Calculated properties

hybrid DFT (HSE06) predicts that IrCoNi₂Al₄ in R3̄m has an electronic density of states near the Fermi level (within about 0.4 eV) of 0.179 states/eV per atom, a spin polarisation near the Fermi level of 37.59 % and a maximum local spin moment of 1.573 μB.